First-principles data

crystal & space group & system & theory & result \\
\hline
Co$_{2}$Ni$_{3}$Pt$_{5}$Cu$_{6}$ & P1, no. 1 & P1 ordering, 47% unlike pairs & EAM (force field) & energy per atom referenced to the P1-ordered phase with 59% unlike pairs 27.48 meV atom⁻¹ \\
Zr$_{2}$GaB & R$\bar{3}$m, no. 166 & - & PBEsol+SOC & ΔH$_{f}$ -0.51 eV per atom \\